Crystal & System & Functional & Remark & Energy of the unreacted molecule adjacent to the bond vs. the isolated molecule and guest-free glass [eV] \\
\hline
a-Si₂N₂O & reaction Si-O + NH3 → Si-NH2 + H-O of one molecule with one Si-O bond, at one 1.63 Å bond picked for a low transition state, with the attacked Si bonded to 3 O and 1 N, and the leaving O to 2 Si at an angle of 122° to the bond & r2SCAN+rVV10 & not checked against measurements; a learned potential made the glass & -1.04 \\